DFT results

transition-state theory on r2SCAN+rVV10 run on amorphous HfO2 with 6.7 OH per nm², reaction O-H* + InMe3 → O-InMe2* + CH4 (InMe3 = trimethylindium) at a full inhibitor layer of butanethiol (bound by BuSH + OH* → C4H9S* + H2O; 3.3 per nm²), 1.19 nm² cell, gas at 10 Pa (remark: not checked against measurements; one patch of a glass that a learned potential made; with estimated vibrations) finished: base-10 logarithm of the product desorption rate constant in s⁻¹ at 250 °C = 12.6, log10 of the reactive sticking coefficient at 250 °C = -3.0
transition-state theory on HSE06-D3(BJ)//r2SCAN+rVV10 run on a-SiO2 slab with 4.1 surface OH per nm², reaction O-H* + Ru(EtCp)2 → O-Ru(EtCp)* + EtCpH (Ru(EtCp)2 = bis(ethylcyclopentadienyl)ruthenium) at a full inhibitor layer of trimethoxy(propyl)silane (bound by Si(nPr)(OMe)3 + H* → SiC5H13O2* + CH4O; 2.8 per nm²), less one molecule per cell,, at a gas pressure of 10 Pa, in a 1.45 nm² simulation cell (remark: not checked against measurements; one patch of a glass that a learned potential made; the slab has a lower form; with estimated vibrations) finished: base-10 logarithm of the product desorption rate constant in s⁻¹ at 250 °C = 10.5